Simulation summary

Formula; Symmetry; Theory; Result
Ba-Zn-Al compound Ba2ZnAl2; #71; r²SCAN; "d(log moment)/d(log volume) -0.60; bulk modulus of elasticity 27.3 GPa"
Ta3Mo8; C2/m; r²SCAN; "shear modulus 114 GPa; Young's modulus E 297 GPa; Poisson's coefficient ν 0.31; volumetric mass density 12.2 g/cm³; bulk modulus of elasticity 256 GPa; elastic anisotropy (universal index) 0.28"
Sr4AlNbO8 (strontium aluminum niobium oxide); #14; r²SCAN; "shear modulus 49.4 GPa; Young's modulus E 127 GPa; Poisson's coefficient ν 0.28; volumetric mass density 4.87 g/cm³; bulk modulus of elasticity 97.7 GPa; elastic anisotropy (universal index) 0.09"
Y2Hf3Ge4 (yttrium hafnium germanide); #92; r²SCAN; density of states at the Fermi energy 0.58 per eV per atom
FrV(SO4)2; #147; HSE06; "calculated smallest direct band-gap energy E_g,dir 3.45 eV; calculated E_gap with SO coupling 3.22 eV"
K2UBr6 (potassium uranium bromide); #162; r2SCAN+rVV10; V/N 39 Å³/atom
Ti5RhSb2; I4/mcm; r²SCAN; heat of formation -0.6 eV/atom
Na3Ni2FeO6 (sodium nickel iron oxide); #12; r2SCAN+U shifted to the HSE06 gap; "long-wavelength refractive index 2.17; optical permittivity ε_opt 4.71; real part of the complex refractive index at 589 nm 2.36; long-wavelength Δn 0.466; birefringence (λ = 589 nm) 0.593; photon energy hν at the 1 per micron onset of direct absorption 2.31 eV"
Y-Nb-Ga compound YNbGa; #129; r²SCAN; "spectral width of the hyperbolic regime 0.07 eV; average interband dielectric loss factor ε″ over the 800–2500 nm band 28"
HfRuI6 (hafnium ruthenium iodide); #162; r2SCAN + spin-orbit coupling; "spin-orbit-induced spin splitting in the valence band 0.00 meV; valence-band linear Rashba/Dresselhaus spin-splitting coefficient 0.00 eV Å; conduction band spin-splitting energy 0.00 meV; k-linear conduction-band spin-splitting coefficient 0.00 eV Å"
Fe-Pd-Cu compound FePd4Cu; #65; r²SCAN; bulk modulus K 179 GPa
Cu(O2)F2; #12; r2SCAN+rVV10; "average Bader volume of Cu 9.7 Å^3; average Bader volume of O 14.2 Å^3; average Bader volume of F 13.5 Å^3"
K2Th2PuTe6 (potassium thorium plutonium telluride); #12; r2SCAN+rVV10; "magnetic moment on the thorium atom 0.08 Bohr magnetons; magnetic moment on the plutonium atom 5.36 Bohr magnetons"
CaSeO4; #14; r2SCAN shifted to the HSE06 gap; "long-wavelength refractive index 1.69; optical permittivity ε_opt 2.87; real part of the complex refractive index at 589 nm 1.71; long-wavelength Δn 0.048; birefringence (λ = 589 nm) 0.050; Abbe no. 56"
C12H8F3N3O; P-1; HSE06; "calculated smallest direct band-gap energy E_g,dir 3.39 eV; calculated E_gap with SO coupling 3.35 eV"
TaNbS4 (tantalum niobium sulfide); #6; r2SCAN+rVV10; "energy above the convex hull 0.0 meV per atom; volumetric mass density 5.64 g/cm³; SOC-corrected formation energy -1.220 eV/atom; E_coh with spin-orbit coupling 5.69 eV/atom"
Ca-Pd-Ag compound CaPd4Ag; #216; r²SCAN; "real part ε_1 of the complex permittivity for 633 nm light -7.2; imaginary permittivity ε″ at 633 nm 14"
Ti2FeNiPt2Ga2; #115; r²SCAN; heat of formation -0.7 eV/atom
Na2LiP3O9·4H2O; #2; r²SCAN; calculated band gap E_g 5.9 eV
Au-Al compound Au5Al; #12; r²SCAN; "Au–Al nearest-neighbor distance 2.61 angstrom; first-neighbor distance r(Au–Au) 2.82 angstrom"
Rb2GdCl5 (rubidium gadolinium chloride); #62; r2SCAN+rVV10; "Gd–Cl nearest-neighbor distance 2.68 angstrom; Rb–Cl nearest-neighbor distance 3.21 angstrom"
Fe-Rh-Ir compound FeRhIr4; #47; r²SCAN; "average Bader volume of Fe 9.5 Å^3; average Bader volume of Rh 13.0 Å^3; average Bader volume of Ir 15.1 Å^3"
RbNbWO6; Imma; HSE06; "calculated smallest direct band-gap energy E_g,dir 4.35 eV; calculated E_gap with SO coupling 3.97 eV; calculated direct band gap with SOC 4.26 eV"
Sr7TiN6; Pbcn; r²SCAN; "titanium 3d occupation number per atom 2.6; centre of gravity of the occupied Ti 3d states with respect to the top of the valence band -1.74 eV; nitrogen 2p occupation number per atom 4.7; centre of gravity of the occupied N 2p states with respect to the top of the valence band -0.89 eV"